DFT results

r2SCAN + T-matrix predicts that the point defect Y_Si in zinc blende Ge0.5Si0.5 (F-43m) (ordered structure, charge state +1, off-center Y) (remark: not checked against measurements; rough, as its electronic state depends on the k-points; the real, disordered material conducts heat much less well; sensitive to a small gap between the defect's levels) has a resonance frequency for phonon scattering of 1.4 THz.